Simulation summary

Calculations on interstitial C in 4H-SiC (P63mc) (net spin 0 μB at charge +2 and 1 μB at charge +1) with r2SCAN + one-dimensional multiphonon theory with HSE06 coupling (remark: from an extrapolated curve; other routes probably dominate; such values missed their lab check badly, and real capture can be far faster) yield a direct nonradiative multiphonon electron capture cross section at T = 300 K, initial charge state +2 of 3.7e-22 cm².
Calculations on Bi on Si's site next to a vacancy of Si in diamond cubic Si (Fd-3m) (net spin 1 μB at charge 0 and 2 μB at charge -1) with HSE06 + one-dimensional multiphonon theory (remark: the spin is unsure; may be a broken-symmetry spin state; other routes probably dominate; such values missed their lab check badly, and real capture can be far faster) yield a direct nonradiative multiphonon electron capture cross section at T = 300 K, initial charge state 0 of 3.6e-18 cm², a direct nonradiative multiphonon electron capture cross section at T = 150 K, initial charge state 0 of 7.5e-20 cm², a direct nonradiative multiphonon electron capture cross section at T = 450 K, initial charge state 0 of 3.1e-17 cm², an electron capture coefficient C_n at 300 K by direct multiphonon capture, initial charge state 0 of 7.4e-11 cm³/s and an E_a of the electron capture cross section around 300 K, defect initially in charge state 0 of 0.14 eV.